Computed values

When ordered GaP0.5Sb0.5 (space group Cm) is calculated with r²SCAN, the Sb–neighbour distance averaged over the 4 closest atoms is 2.600 Å.
We ran HSE on ordered AlSb0.5As0.5 (space group Cmmm) (m/n superlattice, m = 3, n = 3) and found that its Sb–neighbour distance averaged over the 4 closest atoms is 2.648 Å.